Calculated properties

| crystal | system | theory | remark | quadrupole coupling C_Q of ¹⁷O [MHz] |
|---|---|---|---|---|
| amorphous InGaZnO4 (cooled at 3 K/ps) | O atom (bonded to 2 In, 1 Ga and 1 Zn; 3.05 Å from the defect) at an O vacancy (charge 0; the missing O was bonded to 2 In and 1 Zn; nearest metals Zn at 1.6 Å, In at 1.9 Å, In at 1.9 Å, Ga at 3.3 Å and Zn at 3.6 Å) | LAK on r2SCAN geometries | such values missed their lab check; a learned potential made the glass | 2.58 |